[PBEsol+D3] ordered InSe0.5S0.5 (#31): ΔH_mix relative to InS (Pnnm) and InSe (Pnnm) = 8.675 meV atom⁻¹